Calculated properties

near-interface C_O with added H in a-SiO2/a-InGaZnO4 (model 2), distance from interface 1 into the amorphous SiO2: 1.7 Å / TASK (remark: one site in one model; the passivant doesn't stay bonded at the defect; includes a wider rearrangement of the stack; an unsure charge correction; the same calculation in HSE06 missed its lab check) / +4/+1 trap level above the valence band edge of amorphous InGaZnO4: 0.53 eV